HgTe (P63/mmc), at 2 GPa / DFT-HSE06 (remark: doubtful: it relaxed to a cell whose proportions differ from the given one's by over 8%) / DOS within ~0.2 eV of E_F: 0.311 states/eV per atom / Fermi-surface average of v_F: 1.967 10⁵ m/s